Simulation summary

The (11-20) surface of SrIn2P2 in R-3m (4.1 Å film) was studied in r2SCAN+D3(BJ)-ATM, where its CBM depth below vacuum equals 2.52 eV.
K₅AuI₄(100) surface in I4/mmm (film 9.8 angstroms in thickness) was studied in HSEsol, where its CBM depth below vacuum equals 1.95 eV.
An isolated sheet of CdSn₇O₈ in Pmm2 (2 monolayers) was studied in DFT-LDA (remark: doubtful), where its CBM depth below vacuum equals 4.27 eV.
LaY₃S₆(010) surface in P2₁/m (film 7.9 angstroms in thickness) was studied in GGA-PBEsol, where its CBM depth below vacuum equals 3.70 eV.